DFT results

trigonal Ca6Bi3Br2Cl (#157) was studied in PET-OMAD-S (machine-learned potential), where its shear modulus (Hill average) equals 6.77 GPa, its Young's modulus (Hill average) equals 18.71 GPa, its elastic constant C11 equals 40.83 GPa, its elastic constant C12 equals 17.55 GPa, its elastic constant C13 equals 18.91 GPa and its elastic constant C33 equals 44.84 GPa.